formula & system & theory & integrated spin density summed over all Nb sites [electrons] & integrated spin density summed over all O sites [electrons] & integrated spin density summed over all Zr sites [electrons] \\
\hline
baddeleyite (ZrO$_{2}$) & niobium on the zirconium site (NbZr), charge state 0, total spin 1/2, approximate point group C1 & PBEsol on HSE06 geometries & 0.66 & 0.22 & 0.12 \\